Simulation summary

MnRhPdGe (I-4m2); r²SCAN; electric field gradient (EFG) Vzz at manganese nuclei 0.64 ×10²¹ V/m²; asymmetry parameter η of the Mn EFG tensor 0.00; magnitude of the Mn quadrupole coupling constant 5.11 MHz; highest NQR transition frequency for Mn 1.53 MHz; electric field gradient (EFG) Vzz at rhodium nuclei 0.37 ×10²¹ V/m²; asymmetry parameter η of the Rh EFG tensor 0.87
TlSrLaBr6 (P-31c); r²SCAN+rVV10; electric field gradient (EFG) Vzz at thallium nuclei 2.90 ×10²¹ V/m²; asymmetry parameter η of the Tl EFG tensor 0.00; electric field gradient (EFG) Vzz at strontium nuclei 1.18 ×10²¹ V/m²; asymmetry parameter η of the Sr EFG tensor 0.00; magnitude of the Sr quadrupole coupling constant 8.67 MHz; highest NQR transition frequency for Sr 1.45 MHz
Na3Cu2IrO6 (C2/m); r²SCAN+U; electric field gradient (EFG) Vzz at copper nuclei -16.6 ×10²¹ V/m²; asymmetry parameter η of the Cu EFG tensor 0.14; magnitude of the Cu quadrupole coupling constant 88.5 MHz; highest NQR transition frequency for Cu 44.4 MHz
Ni5RhIn3Sn3 (Pmm2); r²SCAN; electric field gradient (EFG) Vzz at rhodium nuclei -5.25 ×10²¹ V/m²; asymmetry parameter η of the Rh EFG tensor 0.27
FrTaF6 (R-3); r²SCAN; electric field gradient (EFG) Vzz at francium nuclei 12.1 ×10²¹ V/m²; asymmetry parameter η of the Fr EFG tensor 0.00; electric field gradient (EFG) Vzz at tantalum nuclei -3.90 ×10²¹ V/m²; asymmetry parameter η of the Ta EFG tensor 0.00; magnitude of the Ta quadrupole coupling constant 299 MHz; highest NQR transition frequency for Ta 64.1 MHz
V2Co3Si (P6_3/mmc); r²SCAN; electric field gradient (EFG) Vzz at vanadium nuclei -0.85 ×10²¹ V/m²; asymmetry parameter η of the V EFG tensor 0.00; magnitude of the V quadrupole coupling constant 1.07 MHz; highest NQR transition frequency for V 0.230 MHz; electric field gradient (EFG) Vzz at cobalt nuclei 4.95 ×10²¹ V/m²; asymmetry parameter η of the Co EFG tensor 0.41
La3Ni2Sn7 (Cmmm); r²SCAN; electric field gradient (EFG) Vzz at nickel nuclei -2.20 ×10²¹ V/m²; asymmetry parameter η of the Ni EFG tensor 0.25; magnitude of the Ni quadrupole coupling constant 8.64 MHz; highest NQR transition frequency for Ni 4.36 MHz
SrCa2ZnN (P4/mmm); r²SCAN+rVV10; electric field gradient (EFG) Vzz at strontium nuclei -17.0 ×10²¹ V/m²; asymmetry parameter η of the Sr EFG tensor 0.00; magnitude of the Sr quadrupole coupling constant 125 MHz; highest NQR transition frequency for Sr 20.9 MHz; electric field gradient (EFG) Vzz at calcium nuclei -9.97 ×10²¹ V/m²; asymmetry parameter η of the Ca EFG tensor 0.01
Pt2InSb (P-6m2); r²SCAN; electric field gradient (EFG) Vzz at indium nuclei 9.15 ×10²¹ V/m²; asymmetry parameter η of the In EFG tensor 0.00; magnitude of the In quadrupole coupling constant 171 MHz; highest NQR transition frequency for In 28.5 MHz; electric field gradient (EFG) Vzz at antimony nuclei 1.77 ×10²¹ V/m²; asymmetry parameter η of the Sb EFG tensor 0.00
MgIr2Al2 (P4/mbm); r²SCAN; electric field gradient (EFG) Vzz at magnesium nuclei 3.70 ×10²¹ V/m²; asymmetry parameter η of the Mg EFG tensor 0.00; magnitude of the Mg quadrupole coupling constant 17.8 MHz; highest NQR transition frequency for Mg 5.34 MHz; electric field gradient (EFG) Vzz at aluminum nuclei -1.76 ×10²¹ V/m²; asymmetry parameter η of the Al EFG tensor 0.75
CsNa2AgCl4 (Cmcm); r²SCAN+rVV10; electric field gradient (EFG) Vzz at cesium nuclei 2.17 ×10²¹ V/m²; asymmetry parameter η of the Cs EFG tensor 0.17; magnitude of the Cs quadrupole coupling constant 0.180 MHz; highest NQR transition frequency for Cs 0.038 MHz; electric field gradient (EFG) Vzz at sodium nuclei 0.46 ×10²¹ V/m²; asymmetry parameter η of the Na EFG tensor 0.22
CaYbNi4Ge2 (P-6m2); r²SCAN; electric field gradient (EFG) Vzz at calcium nuclei -3.34 ×10²¹ V/m²; asymmetry parameter η of the Ca EFG tensor 0.00; magnitude of the Ca quadrupole coupling constant 3.29 MHz; highest NQR transition frequency for Ca 0.705 MHz; electric field gradient (EFG) Vzz at germanium nuclei 13.1 ×10²¹ V/m²; asymmetry parameter η of the Ge EFG tensor 0.00
C11H9F2N5OS (P-1); r²SCAN+rVV10; electric field gradient (EFG) Vzz at oxygen nuclei -13.7 ×10²¹ V/m²; asymmetry parameter η of the O EFG tensor 0.40; magnitude of the O quadrupole coupling constant 8.50 MHz; highest NQR transition frequency for O 2.48 MHz; electric field gradient (EFG) Vzz at sulfur nuclei 20.2 ×10²¹ V/m²; asymmetry parameter η of the S EFG tensor 0.76
SrMgInSn2 (I-4m2); r²SCAN; electric field gradient (EFG) Vzz at tin nuclei -16.4 ×10²¹ V/m²; asymmetry parameter η of the Sn EFG tensor 0.65
BaAgAu2Zn (I-4m2); r²SCAN; electric field gradient (EFG) Vzz at zinc nuclei 0.59 ×10²¹ V/m²; asymmetry parameter η of the Zn EFG tensor 0.00; magnitude of the Zn quadrupole coupling constant 1.74 MHz; highest NQR transition frequency for Zn 0.521 MHz
Li2PbPaCl8 (P-1); r²SCAN+rVV10; electric field gradient (EFG) Vzz at lithium nuclei 0.092 ×10²¹ V/m²; asymmetry parameter η of the Li EFG tensor 0.32; magnitude of the Li quadrupole coupling constant 0.089 MHz; highest NQR transition frequency for Li 0.045 MHz; electric field gradient (EFG) Vzz at lead nuclei -20.6 ×10²¹ V/m²; asymmetry parameter η of the Pb EFG tensor 0.83
Sc5SiS5 (C2/m); r²SCAN; electric field gradient (EFG) Vzz at silicon nuclei -0.44 ×10²¹ V/m²; asymmetry parameter η of the Si EFG tensor 0.99
Zr2RhPd5 (Pbam); r²SCAN; electric field gradient (EFG) Vzz at rhodium nuclei -8.99 ×10²¹ V/m²; asymmetry parameter η of the Rh EFG tensor 0.10
VFe14Ge (Cmmm); r²SCAN; electric field gradient (EFG) Vzz at vanadium nuclei 3.97 ×10²¹ V/m²; asymmetry parameter η of the V EFG tensor 0.47; magnitude of the V quadrupole coupling constant 5.00 MHz; highest NQR transition frequency for V 1.05 MHz; electric field gradient (EFG) Vzz at germanium nuclei 1.70 ×10²¹ V/m²; asymmetry parameter η of the Ge EFG tensor 0.35
Ti2VRh (P4/mmm); r²SCAN; electric field gradient (EFG) Vzz at titanium nuclei 0.06 ×10²¹ V/m²; asymmetry parameter η of the Ti EFG tensor 0.00; magnitude of the Ti quadrupole coupling constant 0.344 MHz; highest NQR transition frequency for Ti 0.074 MHz; electric field gradient (EFG) Vzz at vanadium nuclei 4.22 ×10²¹ V/m²; asymmetry parameter η of the V EFG tensor 0.00
Hf8ON2 (C2/m); r²SCAN; electric field gradient (EFG) Vzz at oxygen nuclei -1.23 ×10²¹ V/m²; asymmetry parameter η of the O EFG tensor 0.43; magnitude of the O quadrupole coupling constant 0.762 MHz; highest NQR transition frequency for O 0.221 MHz; electric field gradient (EFG) Vzz at nitrogen nuclei 2.71 ×10²¹ V/m²; asymmetry parameter η of the N EFG tensor 0.39
Pd2Cu2Sb (R-3m); r²SCAN; electric field gradient (EFG) Vzz at palladium nuclei -4.70 ×10²¹ V/m²; asymmetry parameter η of the Pd EFG tensor 0.00; magnitude of the Pd quadrupole coupling constant 74.9 MHz; highest NQR transition frequency for Pd 22.5 MHz; electric field gradient (EFG) Vzz at copper nuclei 3.11 ×10²¹ V/m²; asymmetry parameter η of the Cu EFG tensor 0.00
ordered Ba0.5Sr0.5Mg3 (Amm2); r²SCAN; electric field gradient (EFG) Vzz at barium nuclei 0.68 ×10²¹ V/m²; asymmetry parameter η of the Ba EFG tensor 0.98; magnitude of the Ba quadrupole coupling constant 3.85 MHz; highest NQR transition frequency for Ba 2.21 MHz; electric field gradient (EFG) Vzz at strontium nuclei -1.83 ×10²¹ V/m²; asymmetry parameter η of the Sr EFG tensor 0.62
CsTl3In2I6 (C2/m); r²SCAN+rVV10; electric field gradient (EFG) Vzz at cesium nuclei -2.88 ×10²¹ V/m²; asymmetry parameter η of the Cs EFG tensor 0.23; magnitude of the Cs quadrupole coupling constant 0.238 MHz; highest NQR transition frequency for Cs 0.051 MHz; electric field gradient (EFG) Vzz at indium nuclei -1.24 ×10²¹ V/m²; asymmetry parameter η of the In EFG tensor 0.06